* Hf5Ga3(11-22) surface (space group P6_3/mcm): the study of adsorption in HSE06 (starting from r2SCAN's structures) HSE06 adsorption energy of H -1.39 eV
* δ-AuSn(10-10) surface (space group P6_3/mmc): the study of adsorption in HSE06 (starting from r2SCAN's structures) HSE06 adsorption energy of H 0.13 eV
* BaAg6Sn2(102) surface (space group P4/mmm): the study of adsorption in HSE06 (starting from r2SCAN+rVV10's structures) HSE06 adsorption energy of H 0.05 eV
* Hf3ZrN4 (space group Pm-3m), (100) surface: the study of adsorption in HSE06 (starting from r2SCAN's structures) (remark: on one of two sides that nearly tie) HSE06 adsorption energy of H -0.58 eV
* DyAl2Si2(10-11) surface (space group P-3m1): the study of adsorption in HSE06 (starting from r2SCAN's structures) HSE06 adsorption energy of H -0.555 eV, ΔE_ads(CO) at the HSE06 level -0.64 eV, atomic hydrogen adsorption energy minus CO adsorption energy with the HSE06 hybrid functional 0.08 eV
* MgAu2Ga (space group P63/mmc), (10-12) surface: the study of adsorption in HSE06 (starting from r2SCAN's structures) (remark: on one of two sides that nearly tie) HSE06 adsorption energy of H -0.051 eV, atomic hydrogen adsorption energy minus CO adsorption energy with the HSE06 hybrid functional 0.35 eV
* Zr5GeSb3(10-10) surface (space group P6_3/mcm): the study of adsorption in HSE06 (starting from r2SCAN's structures) HSE06 adsorption energy of H -1.10 eV, ΔE_ads(OH) at the HSE06 level -1.983 eV, atomic hydrogen adsorption energy minus OH adsorption energy with the HSE06 hybrid functional 0.88 eV
* CsNaTe (space group P4/nmm), (001) surface: the study of adsorption in HSE06 (starting from r2SCAN+rVV10's structures) HSE06 adsorption energy of H 1.70 eV
* Ba3CrO6 (space group Cmc21), (110) surface: the study of adsorption in HSE06 (starting from r2SCAN's structures) HSE06 adsorption energy of H -1.53 eV
* Ti6GaC (space group R-3), (3-2-12) surface: the study of adsorption in HSE06 (starting from r2SCAN's structures) HSE06 adsorption energy of H -1.06 eV, HSE06 adsorption energy of S -3.93 eV, hydrogen adsorption energy minus sulfur adsorption energy with the HSE06 hybrid functional 2.87 eV
* Ga4TiO8(20-1) surface (space group C2/m): the study of adsorption in HSE06 (starting from r2SCAN's structures) HSE06 adsorption energy of H -0.17 eV
* BiInS3(010) surface (space group Cmc2_1): the study of adsorption in HSE06 (starting from r2SCAN+rVV10's structures) HSE06 adsorption energy of H 1.12 eV
* ZrPtSi(210) surface (space group Pnma): the study of adsorption in HSE06 (starting from r2SCAN's structures) HSE06 adsorption energy of H -0.504 eV
* Ta2WOs(110) surface (space group Fm-3m): the study of adsorption in HSE06 (starting from r2SCAN's structures) HSE06 adsorption energy of H -1.131 eV
* Sc2GeS(10-14) surface (space group R-3m): the study of adsorption in HSE06 (starting from r2SCAN+rVV10's structures) HSE06 adsorption energy of H -0.05 eV
* tetragonal LaVO4 (space group I41/amd), (100) surface: the study of adsorption in HSE06 (starting from r2SCAN's structures) HSE06 adsorption energy of H -0.17 eV
* W2B (space group I4/mcm), (001) surface: the study of adsorption in HSE06 (starting from r2SCAN's structures) HSE06 adsorption energy of H -0.94 eV
* Ba5Bi2O2(001) surface (space group Pnma), slab: large: the study of adsorption in HSE06 (starting from r2SCAN's structures) (remark: at this coverage) HSE06 adsorption energy of H 0.13 eV
* Ti4N(100) surface (space group C2/m): the study of adsorption in HSE06 (starting from r2SCAN's structures) HSE06 adsorption energy of H -1.506 eV
* Hf5Ge2Sb2(100) surface (space group Cmce): the study of adsorption in HSE06 (starting from r2SCAN's structures) HSE06 adsorption energy of H -0.865 eV
* Ta2BeSi(100) surface (space group P2_1/m): the study of adsorption in HSE06 (starting from r2SCAN's structures) HSE06 adsorption energy of H -0.924 eV
* Hf2CN(10-14) surface (space group R-3m): the study of adsorption in HSE06 (starting from r2SCAN's structures) HSE06 adsorption energy of H 0.22 eV, HSE06 adsorption energy of S -1.12 eV, hydrogen adsorption energy minus sulfur adsorption energy with the HSE06 hybrid functional 1.34 eV
* CaHfAs2(10-14) surface (space group R-3m): the study of adsorption in HSE06 (starting from r2SCAN's structures) HSE06 adsorption energy of H 0.62 eV, HSE06 adsorption energy of S -0.36 eV, hydrogen adsorption energy minus sulfur adsorption energy with the HSE06 hybrid functional 0.98 eV
* In5As3S3(010) surface (space group Cm), slab: large: the study of adsorption in HSE06 (starting from r2SCAN's structures) HSE06 adsorption energy of H 0.66 eV